Calculated properties

Calculations on the transition state of the gas-phase ligand metathesis of MoCl4 with Al(C2H5)3 yielding Mo(C2H5)Cl3 and Al(C2H5)2Cl (reaction path with spin multiplicity 3, step 2 of 2) with ωB97X-V yield a length of the Mo–Cl bond that is cleaved in the reaction of 2.59 Å, a MBO of the Mo–Cl bond that breaks in the reaction of 0.52, a length of the Al–C bond that is cleaved in the reaction of 2.23 Å, a MBO of the Al–C bond that breaks in the reaction of 0.33, a d(Mo–C) for the bond formed by the reaction of 2.21 Å and a Mo-C MBO (bond formed on reaction) of 0.80.
Calculations on the transition state of the gas-phase protolysis MoO(OH)3Cl + H2O → MoO(OH)4 + HCl (singlet path) with ωB97X-D3(BJ) yield a r(Mo–Cl) for the bond being broken of 3.17 Å, a MBO of the breaking Mo–Cl bond of 0.24, a r(H–O) for the bond being broken of 1.44 Å, a MBO of the breaking H–O bond of 0.22, a distance between the Mo and O atoms of the bond being made of 2.05 Å and a Mayer bond order between the bond-forming Mo and O atoms of 0.70.
With ωB97X-D3(BJ), we obtain for the reactant complex of the gas-phase ligand exchange MoO(CH3)3Cl + Al(CH3)3 → MoO(CH3)4 + Al(CH3)2Cl (singlet) a length of the Mo–Cl bond that is cleaved in the reaction of 2.24 Å, a MBO of the Mo–Cl bond that breaks in the reaction of 1.05, a length of the Al–C bond that is cleaved in the reaction of 1.98 Å, a MBO of the Al–C bond that breaks in the reaction of 1.02, a d(Mo–C) for the bond formed by the reaction of 3.79 Å and a Mo-C MBO (bond formed on reaction) of 0.00.
Calculations on gas-phase MoOCl3 + CH3CH(CH3)OH ⟶ MoO(CH3CH(CH3)O)Cl2 + HCl with ωB97X-D3(BJ) yield a length of the reacting Mo–Cl bond in the first reactant of 2.24 Å, a Mayer bond order of the reacting Mo-Cl bond in the first reactant of 1.09, a Hirshfeld stockholder charge of the first reactant's molybdenum atom of 0.76 e, a length of the reacting H–O bond in the second reactant of 0.96 Å and a Mayer bond index for the H-O bond that reacts in the second reactant of 0.98.
Calculations on the protolytic elimination of HF from MoCl2F4 + HCl to form MoCl3F3 in the gas phase with ωB97X-D3(BJ) yield a Mo-Cl bond length in the first product (bond formed by the reaction) of 2.26 Å, a MBO(Mo–Cl) for the new bond in the first product of 1.15, a q_Hirshfeld(Mo) in product 1 of 0.92 e, a H-F distance (new bond, second product) of 0.93 Å and a Mayer's bond order for the new hydrogen-fluorine bond in the second-listed product of 0.97.
Calculations on the first-order saddle point on the gas-phase protolysis pathway from MoCl4F + HF to MoCl3F2 + HCl (on the S = 1/2 spin surface) with ωB97X-D3(BJ) yield a r(Mo–Cl) for the bond being broken of 2.60 Å, a MBO of the breaking Mo–Cl bond of 0.57, a r(H–F) for the bond being broken of 1.28 Å, a MBO of the breaking H–F bond of 0.31, a distance between the Mo and F atoms of the bond being made of 2.06 Å and a Mayer bond order between the bond-forming Mo and F atoms of 0.50.
With ωB97X-D3(BJ), we obtain for a reaction intermediate of MoOCl3 + Al(C2H5)3 → MoO(C2H5)Cl2 + Al(C2H5)2Cl (ligand exchange, gas phase) (doublet, with both the old and the new bonds, off the path) a length of the Mo–Cl bond that is cleaved in the reaction of 2.47 Å, a MBO of the Mo–Cl bond that breaks in the reaction of 0.63, a length of the Al–C bond that is cleaved in the reaction of 2.26 Å, a MBO of the Al–C bond that breaks in the reaction of 0.32, a d(Mo–C) for the bond formed by the reaction of 2.23 Å and a Mo-C MBO (bond formed on reaction) of 0.75.
With ωB97X-D3(BJ), we obtain for the metathesis reaction Mo(CH3)2Cl2 + Al(CH3)3 → Mo(CH3)3Cl + Al(CH3)2Cl in the gas phase a length of the reacting Mo–Cl bond in the first reactant of 2.25 Å, a Mayer bond order of the reacting Mo-Cl bond in the first reactant of 1.04, a Hirshfeld stockholder charge of the first reactant's molybdenum atom of 0.64 e, a length of the reacting Al–C bond in the second reactant of 1.96 Å, a Mayer bond index for the Al-C bond that reacts in the second reactant of 1.05 and a q(Al) (Hirshfeld, second reactant) of 0.59 e.